When Ba2Cu2Al3 in C2/m is calculated with r2SCAN, the density of states at the Fermi energy is 0.44 per eV per atom.